Relaxed structures from a DFT study of P on W's site at the 1/2⟨111⟩ edge dislocation in W (Im-3m)

They can include metastable forms and reference structures, such as a clean host or a free molecule. Learned potentials proposed many of the starting structures, and made any amorphous part.

The defect in the dipole's cell (PW608), relaxed in PBEsol with the first 428 atoms held:
609
Lattice="39.8148 0 0 0.4843 31.2347 -2.5757 0 0 7.7272" pbc="T T T"
W 0.711 15.689 -1.291
W 3.355 15.82 -1.294
W 16.659 15.759 -1.286
W 6.01 15.929 -1.294
W 14.012 15.882 -1.284
W 8.679 15.984 -1.291
W 11.351 15.967 -1.287
W 0.592 20.234 -1.29
W 3.272 20.339 -1.292
W 16.762 20.297 -1.286
W 5.967 20.417 -1.292
W 11.377 20.444 -1.288
W 14.076 20.389 -1.286
W 8.672 20.455 -1.29
W 0.388 24.712 -1.285
W 3.152 24.807 -1.289
W 16.925 24.777 -1.291
W 5.909 24.88 -1.291
W 8.663 24.918 -1.29
W 11.415 24.911 -1.289
W 14.168 24.861 -1.289
W 37.164 28.962 -1.287
W 40.011 29.091 -1.287
W 3.028 29.21 -1.289
W 17.08 29.177 -1.29
W 5.849 29.31 -1.29
W 14.257 29.289 -1.29
W 8.653 29.368 -1.291
W 11.45 29.361 -1.29
W 5.374 9.097 -0.057
W 7.901 9.272 -0.063
W 0.574 0.068 -0.001
W 17.627 0.074 -0.002
W 3.426 0.197 -0.001
W 14.772 0.211 -0.003
W 6.273 0.311 -0.003
W 11.928 0.324 0
W 9.102 0.365 -0.002
W 26.237 4.12 -0.001
W 29.012 4.095 0
W 31.789 4.123 0.001
W 23.455 4.192 0
W 34.573 4.195 0
W 20.657 4.295 0.002
W 37.372 4.295 -0.003
W 0.37 4.408 -0.006
W 17.84 4.415 0.005
W 3.21 4.536 -0.01
W 14.991 4.553 0.006
W 6.105 4.687 -0.01
W 12.079 4.715 -0.001
W 9.093 4.819 0
W 23.569 8.638 -0.002
W 26.292 8.576 -0.002
W 29.019 8.553 -0.001
W 31.748 8.574 0.001
W 34.474 8.634 0.002
W 20.855 8.729 0.001
W 37.193 8.722 -0.002
W 18.154 8.838 0.008
W 39.901 8.827 -0.008
W 2.76 8.949 -0.023
W 15.489 8.968 0.026
W 10.375 9.293 0.041
W 37.052 13.234 0.002
W 21.007 13.252 -0.003
W 18.364 13.384 -0.001
W 39.701 13.363 0
W 2.523 13.502 -0.004
W 15.731 13.528 0.002
W 5.157 13.643 -0.005
W 7.801 13.742 -0.004
W 13.098 13.666 0.002
W 10.452 13.753 0
W 39.592 17.923 -0.003
W 2.43 18.047 -0.005
W 5.097 18.148 -0.005
W 15.82 18.071 0.002
W 7.779 18.21 -0.003
W 10.468 18.217 0
W 13.151 18.166 0.002
W 39.41 22.452 0.003
W 2.308 22.552 -0.002
W 5.031 22.632 -0.004
W 15.933 22.578 -0.001
W 7.758 22.681 -0.003
W 10.486 22.687 -0.001
W 13.212 22.651 0
W 39.164 26.873 0.003
W 2.158 26.983 0
W 16.072 27.02 -0.002
W 4.952 27.076 -0.002
W 7.733 27.134 -0.003
W 10.508 27.145 -0.002
W 13.285 27.104 -0.001
W 21.919 31.124 0
W 36.119 31.087 -0.002
W 38.972 31.217 -0.001
W 12.895 9.13 0.063
W 7.845 6.914 1.249
W 25.276 1.925 1.288
W 28.078 1.872 1.288
W 30.875 1.887 1.288
W 22.458 2.027 1.288
W 33.685 1.962 1.288
W 36.509 2.071 1.286
W 19.623 2.152 1.289
W 39.346 2.193 1.285
W 2.385 2.325 1.284
W 16.77 2.29 1.288
W 13.895 2.44 1.286
W 5.261 2.468 1.286
W 8.141 2.579 1.282
W 11.014 2.568 1.288
W 28.098 6.325 1.287
W 30.85 6.332 1.288
W 22.591 6.436 1.289
W 25.346 6.362 1.287
W 33.605 6.383 1.288
W 19.829 6.534 1.292
W 36.365 6.465 1.286
W 17.058 6.646 1.3
W 39.13 6.564 1.281
W 2.091 6.674 1.271
W 4.908 6.789 1.259
W 14.248 6.765 1.31
W 11.331 6.902 1.325
W 25.418 10.831 1.284
W 28.12 10.79 1.286
W 30.826 10.796 1.288
W 33.528 10.847 1.29
W 22.728 10.913 1.284
W 36.219 10.936 1.29
W 20.054 11.022 1.287
W 38.894 11.047 1.287
W 17.401 11.149 1.293
W 1.731 11.175 1.279
W 4.355 11.326 1.27
W 14.775 11.3 1.302
W 6.958 11.479 1.267
W 9.565 11.543 1.288
W 12.173 11.461 1.306
W 38.766 15.598 1.287
W 1.592 15.734 1.284
W 17.539 15.714 1.289
W 14.896 15.844 1.292
W 4.239 15.86 1.281
W 12.24 15.945 1.29
W 6.899 15.955 1.283
W 9.57 15.986 1.287
W 1.483 20.271 1.284
W 4.169 20.369 1.283
W 6.868 20.435 1.285
W 12.278 20.431 1.289
W 14.973 20.361 1.29
W 9.574 20.457 1.287
W 1.309 24.746 1.289
W 4.072 24.835 1.286
W 15.086 24.836 1.286
W 6.828 24.898 1.285
W 9.58 24.921 1.286
W 12.332 24.899 1.287
W 38.115 29.006 1.289
W 1.141 29.131 1.288
W 18.025 29.135 1.285
W 3.97 29.246 1.286
W 6.786 29.336 1.285
W 12.383 29.343 1.285
W 15.196 29.255 1.286
W 9.586 29.374 1.285
W 3.644 8.994 2.544
W 6.228 9.16 2.504
W 8.746 9.3 2.54
W 18.579 0.028 2.575
W 1.525 0.112 2.575
W 4.377 0.238 2.574
W 15.724 0.166 2.573
W 7.218 0.338 2.571
W 12.874 0.291 2.574
W 10.042 0.362 2.574
W 27.163 4.106 2.575
W 29.937 4.099 2.576
W 32.716 4.143 2.576
W 24.384 4.164 2.575
W 35.505 4.226 2.575
W 21.591 4.258 2.577
W 38.308 4.331 2.572
W 1.313 4.449 2.568
W 18.781 4.373 2.579
W 15.946 4.505 2.583
W 4.167 4.583 2.566
W 7.089 4.737 2.574
W 13.058 4.661 2.581
W 10.076 4.81 2.566
W 24.476 8.614 2.573
W 27.2 8.563 2.574
W 29.928 8.555 2.576
W 32.656 8.59 2.577
W 21.758 8.696 2.575
W 35.381 8.661 2.577
W 19.052 8.8 2.581
W 38.098 8.755 2.572
W 0.982 8.865 2.564
W 16.375 8.921 2.593
W 13.754 9.07 2.625
W 11.222 9.255 2.642
W 35.28 13.158 2.579
W 19.244 13.339 2.574
W 37.936 13.276 2.577
W 0.766 13.408 2.574
W 16.608 13.479 2.577
W 3.401 13.55 2.571
W 13.976 13.623 2.578
W 6.037 13.683 2.571
W 11.336 13.732 2.577
W 8.685 13.758 2.573
W 0.66 17.966 2.572
W 16.705 18.033 2.577
W 3.317 18.084 2.57
W 14.043 18.138 2.578
W 5.99 18.174 2.571
W 8.675 18.219 2.573
W 11.364 18.205 2.576
W 0.498 22.487 2.577
W 16.838 22.548 2.574
W 3.215 22.581 2.572
W 14.12 22.63 2.576
W 5.939 22.653 2.572
W 8.667 22.688 2.573
W 11.395 22.68 2.575
W 40.102 26.911 2.577
W 3.09 27.016 2.574
W 17.005 26.986 2.572
W 5.88 27.1 2.573
W 8.658 27.144 2.573
W 11.433 27.137 2.574
W 14.212 27.08 2.574
W 34.218 31.004 2.575
W 37.07 31.13 2.574
W 20.015 31.216 2.575
W 3.022 6.712 3.841
W 5.87 6.835 3.829
W 5.223 11.382 3.842
W 7.826 11.514 3.846
W 26.212 1.9 3.864
W 29.01 1.869 3.864
W 31.81 1.906 3.864
W 23.399 1.989 3.863
W 34.625 1.996 3.863
W 20.57 2.109 3.864
W 37.454 2.111 3.861
W 0.48 2.236 3.86
W 17.724 2.243 3.864
W 3.342 2.372 3.86
W 14.856 2.39 3.862
W 6.223 2.512 3.862
W 11.973 2.532 3.86
W 9.099 2.584 3.859
W 26.263 6.345 3.862
W 29.015 6.322 3.863
W 31.768 6.345 3.864
W 23.51 6.408 3.863
W 34.524 6.407 3.863
W 20.75 6.499 3.866
W 37.286 6.497 3.86
W 0.238 6.599 3.854
W 17.984 6.607 3.872
W 15.193 6.724 3.884
W 8.96 6.919 3.85
W 12.319 6.864 3.899
W 26.318 10.813 3.861
W 29.022 10.786 3.862
W 31.728 10.808 3.864
W 23.624 10.882 3.859
W 34.427 10.874 3.866
W 20.943 10.983 3.861
W 37.113 10.971 3.865
W 18.283 11.105 3.866
W 39.78 11.088 3.86
W 2.609 11.222 3.852
W 15.648 11.246 3.874
W 13.041 11.413 3.883
W 10.437 11.53 3.874
W 39.646 15.643 3.862
W 18.419 15.668 3.863
W 2.473 15.778 3.858
W 15.778 15.802 3.867
W 5.124 15.897 3.857
W 13.127 15.916 3.867
W 7.788 15.974 3.86
W 10.46 15.981 3.864
W 39.518 20.195 3.863
W 2.377 20.306 3.859
W 15.868 20.331 3.865
W 5.068 20.395 3.859
W 7.77 20.447 3.861
W 13.178 20.412 3.865
W 10.476 20.453 3.863
W 39.28 24.678 3.868
W 2.231 24.778 3.863
W 16.005 24.808 3.861
W 4.99 24.859 3.861
W 7.746 24.911 3.861
W 10.498 24.919 3.862
W 13.25 24.882 3.862
W 39.063 29.049 3.864
W 18.971 29.092 3.86
W 2.086 29.171 3.863
W 16.137 29.217 3.861
W 4.91 29.28 3.861
W 13.319 29.319 3.861
W 7.72 29.356 3.861
W 10.518 29.371 3.861
W 16.676 0.12 5.149
W 5.325 0.277 5.149
W 13.822 0.253 5.149
W 8.161 0.356 5.148
W 36.438 4.259 5.149
W 39.246 4.369 5.146
W 2.259 4.491 5.142
W 5.133 4.634 5.141
W 11.078 4.768 5.137
W 25.384 8.593 5.149
W 39.001 8.79 5.146
W 1.873 8.905 5.135
W 4.513 9.043 5.108
W 7.064 9.223 5.073
W 20.125 13.295 5.148
W 1.645 13.455 5.149
W 4.278 13.598 5.146
W 6.918 13.717 5.147
W 38.711 17.879 5.149
W 1.544 18.008 5.147
W 4.206 18.118 5.146
W 6.884 18.195 5.147
W 4.122 22.608 5.147
W 6.848 22.669 5.148
W 17.939 26.949 5.147
W 6.806 27.119 5.148
W 9.583 27.148 5.149
W 15.141 27.052 5.149
W 39.438 0.025 5.15
W 2.475 0.155 5.151
W 10.984 0.347 5.151
W 25.311 4.14 5.151
W 28.088 4.098 5.151
W 30.863 4.108 5.152
W 22.524 4.224 5.152
W 33.644 4.167 5.151
W 19.72 4.334 5.154
W 16.896 4.459 5.158
W 14.028 4.606 5.156
W 8.095 4.783 5.159
W 28.11 8.556 5.15
W 30.838 8.562 5.152
W 33.565 8.611 5.153
W 22.663 8.666 5.15
W 36.287 8.69 5.151
W 19.952 8.763 5.154
W 17.263 8.878 5.163
W 14.616 9.017 5.187
W 12.057 9.2 5.225
W 9.556 9.3 5.156
W 36.167 13.195 5.154
W 38.819 13.319 5.152
W 17.486 13.431 5.151
W 14.854 13.577 5.154
W 12.218 13.703 5.154
W 9.568 13.762 5.15
W 17.589 17.992 5.153
W 14.932 18.106 5.154
W 9.572 18.221 5.15
W 12.259 18.189 5.153
W 1.403 22.52 5.151
W 15.027 22.606 5.151
W 9.577 22.69 5.15
W 12.304 22.668 5.151
W 38.225 26.834 5.155
W 1.223 26.947 5.152
W 4.022 27.047 5.15
W 12.358 27.123 5.15
W 35.168 31.045 5.15
W 20.968 31.17 5.151
W 38.021 31.173 5.15
W 27.145 1.883 6.44
W 29.943 1.875 6.44
W 32.746 1.932 6.439
W 24.338 1.955 6.439
W 35.567 2.032 6.438
W 21.515 2.067 6.44
W 18.675 2.197 6.44
W 38.399 2.151 6.436
W 1.431 2.28 6.436
W 15.814 2.339 6.439
W 4.301 2.42 6.437
W 12.933 2.49 6.436
W 7.182 2.55 6.436
W 10.057 2.582 6.439
W 27.181 6.332 6.438
W 29.933 6.325 6.439
W 24.428 6.383 6.439
W 32.686 6.362 6.44
W 35.444 6.435 6.438
W 21.671 6.467 6.441
W 38.208 6.53 6.435
W 1.163 6.636 6.426
W 18.907 6.569 6.446
W 3.961 6.749 6.413
W 6.849 6.882 6.393
W 27.219 10.799 6.437
W 29.924 10.788 6.439
W 32.629 10.825 6.441
W 21.835 10.947 6.436
W 24.52 10.855 6.435
W 35.324 10.903 6.442
W 38.005 11.008 6.439
W 0.849 11.131 6.433
W 19.167 11.063 6.44
W 16.523 11.196 6.447
W 3.483 11.273 6.424
W 6.089 11.435 6.417
W 8.694 11.537 6.429
W 37.886 15.553 6.44
W 16.128 6.685 6.456
W 13.293 6.811 6.466
W 10.273 6.922 6.451
W 13.906 11.357 6.457
W 11.304 11.501 6.455
W 28.413 24.223 -1.371
W 19.299 15.623 -1.289
W 29.889 19.697 -1.255
W 27.298 19.759 -1.319
W 32.484 19.83 -1.263
W 24.7 19.893 -1.316
W 35.096 19.983 -1.272
W 22.08 20.053 -1.302
W 37.74 20.115 -1.283
W 19.432 20.184 -1.292
W 25.339 24.417 -1.317
W 34.633 24.494 -1.262
W 22.485 24.556 -1.31
W 37.429 24.605 -1.277
W 19.697 24.675 -1.298
W 28.546 28.645 -1.291
W 25.678 28.738 -1.29
W 31.415 28.694 -1.288
W 34.297 28.825 -1.287
W 22.792 28.898 -1.29
W 19.925 29.044 -1.291
W 31.737 24.357 -1.246
W 26.535 22.026 -0.061
W 29.025 13.022 0
W 23.663 13.136 -0.005
W 26.338 13.055 -0.003
W 31.713 13.051 0.003
W 34.39 13.127 0.003
W 26.38 17.543 -0.011
W 29.027 17.478 0.004
W 31.67 17.538 0.008
W 23.742 17.667 -0.008
W 34.309 17.658 0.006
W 21.112 17.815 -0.003
W 36.946 17.793 0.002
W 18.472 17.95 0
W 29.004 21.938 0.001
W 23.987 22.223 -0.047
W 34.052 22.209 0.04
W 36.709 22.339 0.016
W 21.343 22.368 -0.02
W 18.647 22.482 -0.005
W 27.552 26.434 -0.007
W 30.509 26.453 -0.015
W 24.593 26.624 -0.007
W 33.463 26.61 0.005
W 21.714 26.78 -0.008
W 36.338 26.751 0.008
W 18.88 26.91 -0.005
W 27.612 30.89 -0.003
W 30.434 30.885 0
W 24.778 30.985 -0.002
W 33.27 30.967 0
W 31.491 22.024 0.092
W 25.468 15.326 1.283
W 28.135 15.265 1.287
W 30.809 15.272 1.291
W 22.818 15.443 1.282
W 33.471 15.354 1.295
W 36.121 15.47 1.291
W 20.178 15.577 1.286
W 28.153 19.699 1.282
W 30.758 19.738 1.321
W 25.546 19.815 1.259
W 33.356 19.875 1.316
W 22.947 19.997 1.27
W 35.975 20.029 1.301
W 20.315 20.141 1.281
W 38.625 20.156 1.29
W 17.655 20.262 1.288
W 29.693 24.305 1.308
W 26.307 24.363 1.259
W 32.73 24.412 1.317
W 23.424 24.514 1.265
W 35.569 24.53 1.31
W 20.622 24.637 1.275
W 38.356 24.641 1.296
W 17.85 24.745 1.283
W 26.638 28.695 1.283
W 29.5 28.651 1.288
W 32.372 28.733 1.285
W 23.754 28.844 1.286
W 35.254 28.871 1.288
W 20.879 28.997 1.286
W 27.348 21.954 2.5
W 24.841 22.157 2.52
W 27.233 13.038 2.573
W 29.922 13.027 2.577
W 24.554 13.105 2.571
W 32.608 13.07 2.579
W 21.891 13.211 2.572
W 27.259 17.502 2.57
W 29.906 17.493 2.586
W 24.624 17.622 2.57
W 32.552 17.574 2.585
W 35.188 17.703 2.583
W 21.991 17.767 2.573
W 37.826 17.838 2.576
W 19.353 17.906 2.576
W 29.804 21.948 2.632
W 22.23 22.323 2.554
W 34.926 22.255 2.611
W 19.55 22.446 2.567
W 37.605 22.378 2.587
W 28.539 26.407 2.578
W 31.52 26.514 2.57
W 25.574 26.557 2.57
W 22.67 26.73 2.568
W 34.431 26.662 2.583
W 37.282 26.793 2.582
W 19.821 26.869 2.57
W 25.727 30.945 2.572
W 28.555 30.877 2.574
W 31.378 30.905 2.578
W 22.876 31.073 2.575
W 32.323 22.103 2.655
W 26.42 19.768 3.837
W 23.821 19.945 3.846
W 27.341 24.286 3.834
W 24.379 24.462 3.84
W 21.552 24.597 3.849
W 26.357 15.296 3.86
W 29.027 15.258 3.865
W 31.696 15.296 3.867
W 23.7 15.4 3.859
W 34.355 15.389 3.869
W 21.058 15.532 3.86
W 37.002 15.513 3.866
W 29.012 19.708 3.882
W 31.612 19.788 3.9
W 34.219 19.936 3.888
W 21.199 20.099 3.855
W 36.855 20.073 3.873
W 18.543 20.223 3.862
W 30.796 24.334 3.894
W 33.687 24.455 3.895
W 36.502 24.568 3.88
W 18.772 24.711 3.857
W 27.591 28.665 3.857
W 30.457 28.659 3.866
W 24.714 28.791 3.861
W 33.337 28.778 3.864
W 21.834 28.948 3.862
W 36.211 28.918 3.865
P 28.175 21.906 5.022
W 25.445 13.078 5.148
W 22.777 13.174 5.147
W 25.496 17.572 5.146
W 22.866 17.718 5.147
W 25.791 22.119 5.081
W 23.137 22.278 5.119
W 20.452 22.407 5.14
W 17.747 22.516 5.148
W 29.522 26.412 5.139
W 26.55 26.5 5.144
W 23.628 26.678 5.144
W 20.765 26.827 5.144
W 26.671 30.914 5.148
W 28.129 13.027 5.151
W 30.818 13.035 5.153
W 33.499 13.098 5.155
W 28.142 17.49 5.152
W 30.793 17.504 5.156
W 33.432 17.614 5.158
W 36.068 17.748 5.156
W 20.233 17.861 5.15
W 30.541 22.007 5.239
W 33.155 22.165 5.212
W 35.808 22.3 5.174
W 38.501 22.415 5.159
W 32.497 26.562 5.162
W 35.386 26.708 5.161
W 29.493 30.875 5.152
W 32.322 30.931 5.152
W 23.829 31.026 5.151
W 27.246 15.276 6.437
W 29.917 15.26 6.442
W 32.584 15.322 6.444
W 24.585 15.363 6.435
W 35.239 15.429 6.444
W 21.937 15.486 6.435
